formula	space group	method	remark	conduction-band effective mass [m0]
Tl2MgGeS4	I-42m	DFT-LDA	-	0.32
SrAgAsO4	Cmcm	N12	-	0.38
Mg2ZnCdSe4	I-4	r2SCAN+D3(BJ)	-	0.18
MgSb2	I4122	HSE12s	-	0.21
Zn6STe5	C222	r2SCAN meta-GGA	-	0.13
Cs4OBrI	I4mm	GGA-PBEsol	-	0.37
Cs4AuAgAs2	C2/m	PBEsol+D3(BJ)	doubtful	0.28
Ca6Bi3IBr2	C2/m	r2SCAN meta-GGA	-	0.25
In3AlP2Sb2	Pmm2	HSE06 hybrid DFT	-	0.07
MgVO2	C2/m	mBJ	-	1.57
LaScF6	Fm-3m	r2SCAN meta-GGA	doubtful	6.56
Na2LiAc3Sb3H3	R32	r2SCAN meta-GGA	-	0.28
NaLaGeO4	P4/nmm	GGA-PBEsol	-	0.34
K2AuCuTe2	C2/m	GGA-PBEsol	-	0.31
MgHgO2	R-3m	SG4	doubtful	0.42
Ca2CuInS4	I-42m	r2SCAN meta-GGA	-	0.26